Computed values

## BaCuZn2 (Cmcm)
PBEsol results
electronic density of states near the Fermi level (within about 0.2 eV): 0.498 states/eV per atom

## Fe4Pt3Ni2 (C2/m)
BEEF-vdW results
electronic density of states near the Fermi level (within about 0.2 eV): 0.725 states/eV per atom
spin polarisation in the vicinity of the Fermi level: -54.48 %
highest spin moment of any atom: 2.824 μ_B

## InGaAlAs3 (I4mm)
r2SCAN results
electronic density of states near the Fermi level (within about 0.2 eV): 0.303 states/eV per atom

## Pd2Si3 (P63/mmc)
HSE06 results
electronic density of states near the Fermi level (within about 0.2 eV): 0.215 states/eV per atom

## Au5Ga3 (P4/mmm), at the lattice parameters of Au5Al3
r2SCAN-L results
electronic density of states near the Fermi level (within about 0.2 eV): 0.287 states/eV per atom

## BaCo3Ni2 (P6/mmm)
PBEsol results
electronic density of states near the Fermi level (within about 0.2 eV): 1.422 states/eV per atom
spin polarisation in the vicinity of the Fermi level: -83.55 %
arithmetic mean of the Voigt and Reuss shear moduli: 33.26 GPa
aggregate Young's modulus Y (VRH): 91.53 GPa
single-crystal elastic constant C11: 145.5 GPa
single-crystal elastic constant C12: 107.8 GPa

## Cu2ZnSi2 (C2/m), (001) plane strained biaxially by -2%
r2SCAN+D4 results
electronic density of states near the Fermi level (within about 0.2 eV): 0.262 states/eV per atom

## Ta3Pd2 (I4/mmm), (100) plane strained biaxially by -1.5%
v2-sregTM results
electronic density of states near the Fermi level (within about 0.2 eV): 0.699 states/eV per atom

## Pt3Cu5 (P4mm)
PBEsol results
electronic density of states near the Fermi level (within about 0.2 eV): 0.562 states/eV per atom

## CoCu3Al6 (P3m1)
PBEsol results
electronic density of states near the Fermi level (within about 0.2 eV): 0.192 states/eV per atom

## MoPtPdCu (F-43m)
AM05 results
electronic density of states near the Fermi level (within about 0.2 eV): 1.104 states/eV per atom
⟨v_F⟩: 2.249 10⁵ m/s

## Nb4Mn (I4/m)
BEEF-vdW results
electronic density of states near the Fermi level (within about 0.2 eV): 0.918 states/eV per atom